Q: What does DFT-PBEsol give for a neutral missing Al atom in InAl₂BN₄ in #111 (64 atoms/cell)?
A: The net spin moment of the cell is 3 μB and the largest spin moment on one atom is 0.345 μB.

Q: What does LDA+U give for a neutral Mn-on-Ni antisite in MnNiF6 in R-3 (32-atom cell)?
A: The net spin moment of the cell is 23 μB and the largest spin moment on one atom is 4.208 μB.

Q: What does DFT-PBEsol give for a neutral missing Cd atom (site 1 of 2) in MgCd₂Zn₅O₈ in #6 (32 atoms/cell) (remark: doubtful: the moment doesn't fit the electron count, so bands are partly filled on this k-mesh)?
A: The net spin moment of the cell is 1.34 μB and the largest spin moment on one atom is 0.309 μB.

Q: What does DFT-r2SCAN give for substitutional F on the O site (14-fold site) in La₃SiN₃O₂ in #42 (1/8 substitution) (remark: doubtful)?
A: The net spin moment of the cell is 0.386 μB and the largest spin moment on one atom is 0.025 μB.

Q: What does DFT-r2SCAN give for Na substituting for Ca in CaInAlF6 in P312 (1 in 6)?
A: The net spin moment of the cell is 0.995 μB and the largest spin moment on one atom is 0.065 μB.

Task: estimate the DFT-PBEsol result for a neutral missing Ge atom (site 7 of 10) in Ge₅Si₂ in #8 (42 atoms/cell) (remark: doubtful).
Answer: net spin moment of the cell 0.244 μB and largest spin moment on one atom 0.049 μB

Task: estimate the DFT-r2SCAN result for substitutional Gd on the Ca site in CaF₂ in #225 (1/8 substitution) (remark: doubtful).
Answer: net spin moment of the cell 7.61 μB and largest spin moment on one atom 6.868 μB

Task: estimate the DFT (LDA) result for substitutional Si on the As site (site 3 of 5) in In₃Al₃PAs₅ in #6 (1/10 substitution) (remark: doubtful).
Answer: net spin moment of the cell 0.162 μB and largest spin moment on one atom 0.056 μB

Q: What does DFT-r2SCAN give for substitutional Cl on the Se site in Sn₃SeTe₂ in #164 (1/4 substitution) (remark: doubtful: the moment doesn't fit the electron count, so bands are partly filled on this k-mesh)?
A: The net spin moment of the cell is 0.551 μB and the largest spin moment on one atom is 0.026 μB.

Q: What does r2SCAN+rVV10 give for substitutional Ge on the Ta site in B-Ta₂O₅ (1/8 substitution)?
A: The net spin moment of the cell is 1 μB and the largest spin moment on one atom is 0.704 μB.

Q: What does MS1 give for Mn substituting for Ti in D022 TiAl3 in I4/mmm (1 in 9) (remark: doubtful)?
A: The net spin moment of the cell is 2.613 μB.

Q: What does AM05 give for a neutral missing Ba atom (8-fold site) in Ba₂SiS₄ in #11 (28 atoms/cell) (remark: doubtful: the moment doesn't fit the electron count, so bands are partly filled on this k-mesh)?
A: The net spin moment of the cell is 1.332 μB and the largest spin moment on one atom is 0.171 μB.

Q: What does PBEsol+U give for Cr substituting for V in TiVO4 in Pca21 (12.5% Cr)?
A: The net spin moment of the cell is 9.001 μB and the largest spin moment on one atom is 2.942 μB.

Task: estimate the DFT-PBEsol result for substitutional Ru on the Cd site in chalcopyrite CdSnAs₂ (1/8 substitution) (remark: doubtful).
Answer: net spin moment of the cell 0.123 μB and largest spin moment on one atom 0.041 μB

Q: What does DFT-PBEsol give for substitutional F on the N site in pyrite-type PdN₂ in #205 (1/32 substitution) (remark: doubtful: the moment doesn't fit the electron count, so bands are partly filled on this k-mesh)?
A: The net spin moment of the cell is 1.802 μB and the largest spin moment on one atom is 0.696 μB.

Task: estimate the SOGGA result for substitutional As on the Ti site in baddeleyite-type TiO₂ (12.5% As doping) (remark: doubtful).
Answer: net spin moment of the cell 0.377 μB and largest spin moment on one atom 0.075 μB

Q: What does DFT-HSE06 give for neutral Te on the Bi site (6-fold site) in Bi₂Te₂S in #2 (30 atoms/cell) (remark: doubtful)?
A: The net spin moment of the cell is 0.250 μB and the largest spin moment on one atom is 0.054 μB.

Task: estimate the DFT-PBEsol result for substitutional Ce on the Ba site in Ruddlesden-Popper Ba₂ZrO₄ (1/10 substitution) (remark: doubtful: the moment doesn't fit the electron count, so bands are partly filled on this k-mesh).
Answer: net spin moment of the cell 1.11 μB and largest spin moment on one atom 0.910 μB

Task: estimate the DFT (LDA) result for Bi substituting for Te (next to 3 Cd and 1 Mg) in Mg2Cd2STe3 in P1 (1 in 12) (remark: doubtful).
Answer: net spin moment of the cell 0.486 μB and largest spin moment on one atom 0.253 μB

Task: estimate the DFT-r2SCAN result for Ti9MnGe7 in P-31m (far pair) (remark: doubtful).
Answer: net spin moment of the cell 3.244 μB

Q: What does N12 give for Ag substituting for Al in MgAl2O4 in I41/amd (1 in 8) (remark: doubtful: the moment doesn't fit the electron count, so bands are partly filled on this k-mesh)?
A: The net spin moment of the cell is 1.618 μB and the largest spin moment on one atom is 0.521 μB.

Q: What does DFT-PBEsol give for Fe substituting for Sn in CdSnPSb in I212121 (1 in 8) (remark: doubtful: the moment doesn't fit the electron count, so bands are partly filled on this k-mesh)?
A: The net spin moment of the cell is 1.333 μB and the largest spin moment on one atom is 1.089 μB.

Task: estimate the r2SCAN+D3(BJ)-ATM result for P substituting for S in Ga2S2Te in I41md (1 in 12) (remark: doubtful).
Answer: net spin moment of the cell 0.333 μB and largest spin moment on one atom 0.070 μB

Task: estimate the vdW-DF2 result for a neutral missing Mo atom (site 2 of 3) in Mo₂STe₃ in #187 (36 atoms/cell) (remark: doubtful).
Answer: net spin moment of the cell 0.360 μB and largest spin moment on one atom 0.030 μB